DFT results

* subsurface chlorine occupying an interstitial position in Si-terminated TaSi₂(101̄2), most stable subsurface site at depths of 2.15 to 4.3 Å, 1.0 Cl per nm²: RPBE on rescaled rev-vdW-DF2 geometries (remark: the same calculation in rev-vdW-DF2 missed its lab check on pure metals; metastable, as a structure with a displaced host atom lies over 1 eV lower) absorption energy E_abs of Cl referenced to HCl(g) − 1/2 H₂(g) (negative when exothermic) 7.40 eV
* bilayer of GaSe-type Ga2SeTe (Te-Ga-Ga-Se from the bottom) on ZrSe2 in AbC AbbA stacking, site letters run upward, cations lowercase and anions uppercase, layers constrained to equal in-plane lattice constants: HSE06 on r2SCAN+rVV10 geometries (remark: not checked against measurements) absolute Γ-point VBM position (referenced to the vacuum above) -5.661 eV, wavefunction weight on layer 1 from the bottom at the valence band edge E_v 0.00 %, wavefunction weight on layer 2 from the bottom at the valence band edge E_v 100 %, conduction band minimum at M relative to the top vacuum level -5.195 eV, contribution of layer 1 from the bottom to the conduction band minimum 99 %, contribution of layer 2 from the bottom to the conduction band minimum 1 %
* the reaction CH3CH(CH3)CH3* → CH3CH(CH2)CH3* + H* on Al-terminated Ni2Al3(10-11): harmonic transition-state theory on RPBE//rev-vdW-DF2 common logarithm of the rate constant of the back reaction in s⁻¹ per site, at 300 °C and unit coverages 0.1, reactive sticking coefficient at 300 °C (log10) -14.7
* TiSi [Pnma], interstitial Br, another low site, Br takes a site of Si and pushes that atom out, Br next to 5 Ti and 2 Si, host Si displaced off the lattice sites, 0.59 Å from the nearest ideal Si site: r²SCAN net Bader charge of bromine -0.90 e, bromine atomic volume V from Bader partitioning 19.6 Å^3
* MoO₂Br₂ on Mo₃Si(110) with Si termination and an O precoverage of 16.3 per nm², 1.35 nm² surface supercell: optB88-vdW//rev-vdW-DF2 (remark: the same calculation in rev-vdW-DF2 missed its lab check on clean surfaces; the surface itself rearranges; the layer rearranges into a lower form than its reference; it may split as it lands; the layer has a lower arrangement that the search missed; the search may have missed a lower arrangement of the layer; may include a further rebuilding of the surface) E_ad (negative = bound) -2.84 eV
* monoclinic HfO₂, (Sc(Hf)–Y(Hf)) defect complex, most favourable atomic arrangement for each defect charge: r²SCAN (remark: the pair may not be bound; its two charges lie on unlike sites or axes; not checked against measurements) (0/2−) transition level above the valence band 0.34 eV, pressure coefficient of the energy separation from the VBM up to the (0/-2) level 2 meV/GPa, pressure coefficient of E_C − ε(0/-2) 3 meV/GPa
* α-cristobalite SiO₂(101) surface with 4.9 single silanol groups per nm², V atom (in ClHO2V; bonded to 2 O and Cl, and to O of the surface) of the adsorbed product of the step O-VOCl2* + H2O → O-VOCl(OH)* + HCl (earlier: VOCl3 binds at O-H and loses Cl as HCl), adsorption density 0.61 nm⁻²: r2SCAN ΔSCF on r2SCAN+rVV10 geometries (remark: its lab check passed, but had no case like this; its calibration, in a metal, may not carry over; the product may have lower forms; less sure, as electrons probably drifted into a level that the hole pulls down; less sure for a transition metal in a compound) BE(V 2p3/2) relative to E_vac of the surface prior to adsorption (single-line experimental calibration) 523.49 eV
* solid Cr(C7H8)(C7H5N) (C7H8 has SMILES Cc1ccccc1, C7H5N has SMILES N#Cc1ccccc1), molecular crystal, space group Pbca, Z = 8: PBE0-D4//rev-vdW-DF2 (remark: the same calculation in rev-vdW-DF2 missed its lab check on differences between like compounds; melting and decomposition are ignored; this method overstates metal-organics' vapor pressures, on average over tenfold) decimal logarithm of the saturated vapour pressure in Pa at 25 °C -1.0, decimal logarithm of the saturated vapour pressure in Pa at 75 °C 1.4, decimal logarithm of the saturated vapour pressure in Pa at 125 °C 3.2, decimal logarithm of the saturated vapour pressure in Pa at 175 °C 4.6, sublimation temperature at 1 Torr vapor pressure 367 K
* product complex of the gas-phase ligand exchange Cu(acac)2 + Al(C2H5)3 → Cu(C2H5)(acac) + Al(C2H5)2(acac), doublet; acac: acetylacetonate: ωB97X-D3(BJ) r_Al–O (bond formed during the reaction) 1.85 Å, aluminum-oxygen bond order from Mayer analysis for the bond that the reaction forms 1.24
* 4H-SiC [P6₃mc, #186], (C(Si)–Mg(Si)) defect complex, h and k Si sites, moment 2 μB for q = 0 and 1 μB for q = -1, metastable structure for q = -1: r²SCAN (remark: the spin is unsure; such values missed their lab check) full width at half maximum of the emission band at 0 K for electron capture at charge 0 0.36 eV
* zinc blende GaSb, V(Ga), charge -3, atom: Sb with 3 Ga at 2.63 to 2.64 Å, 2.3 Å from the defect: r²SCAN QTAIM atomic charge of Sb in the ground state -0.20 e, change in Sb Bader charge relative to the perfect crystal 0.11 e
* antiferrodistortive SrTiO₃, Mn(Ti), total magnetic moment 3 μB for q = 0 and 4 μB for q = -1: r²SCAN (remark: depends on the cell's size; may include a distortion of the host itself) ΔQ in the one-dimensional configuration coordinate diagram (0/-1) 3.47 amu^½ Å, largest atomic displacement between the 0 and -1 charge states 0.20 Å
* palladium (100) surface, bare before adsorption, with 0.8 × 10¹⁴ Cl atoms/cm² adsorbed, surface unit cell of 1.21 nm²: r2SCAN+rVV10 (remark: from a provisional projection; its electronic state is in doubt; r2SCAN+rVV10's magnetism here may be an artefact) mean ICOHP of the intact Pd–Pd back bonds before modification, for surface Pd bonded to 1 Cl of the added atoms -0.94 eV, final-state average ICOHP of the unbroken back bonds to Pd of surface Pd atoms having 1 added Cl neighbours -0.86 eV
* reaction Ti(N(CH3)2)2Cl2* + H* → Ti(N(CH3)2)2Cl* + HCl* on Si-terminated C54-TiSi2(111) precovered with 13.9 H per nm², 1.36 nm² surface supercell: optB88-vdW//rev-vdW-DF2 (remark: the same calculation in rev-vdW-DF2 missed its lab check on clean surfaces' barriers; the barrier may be too high, as the path starts above the reactants' lowest state; the surface itself rearranges; the layer rearranges into a higher form than its reference, and a lower one may exist; may include a further rebuilding of the surface; it binds differently on the clean surface) ΔE_TS relative to the clean surface (gas-phase reference for both) 1.48 eV
* a-InGaZnO (In:Ga:Zn = 2:3:1), In atom (bonded to 6 O at 2.14 to 2.45 Å), defect-free, melt-quenched sample 8: LAK on r2SCAN geometries (remark: such values missed their lab check, which had only other elements; a learned potential made the glass) ¹¹⁵In NMR quadrupolar coupling parameter C_Q 206 MHz
* normal Si-N bond close to the Si(001)/Si₃N₄ interface, 1.8 Å into the amorphous Si3N4 from interface 1, total charge 0, reaction: among the atoms of Si-N + H2O, a step that breaks Si-N and O-H and forms Si-O and N-H: HSE (remark: one path at one site in one model; not checked against measurements) reaction energy -0.24 eV